* alpha-Ti (P6₃/mmc), +4.5% shear, axes [112̄0] and [11̄00]: HSE06 density of states within about 0.2 eV of the Fermi level 0.600 states/eV per atom, mean Fermi velocity 4.023 10⁵ m/s, energy relative to the unstrained cell 6.111 meV/atom, shear stress 2.825 GPa